Simulation summary

| crystal | space group | case | functional | remark | phosphorus donor binding energy [eV] | energy separation between the deepest defect level and the nearest band edge [eV] |
|---|---|---|---|---|---|---|
| Sr4Be4Ge19 | #217 | germanium-site phosphorus | a hydrogen-like model (on r2SCAN's band mass) | a hydrogen-like estimate | 0.00 | 0.00 |
| Ba4Zn4Ge19 | #217 | germanium-site phosphorus | a hydrogen-like model (on r2SCAN's band mass) | a hydrogen-like estimate | 0.01 | 0.01 |
| Ba4Ga8Ge15 | #121 | germanium-site phosphorus | a hydrogen-like model (on r2SCAN's band mass) | a hydrogen-like estimate | 0.01 | 0.01 |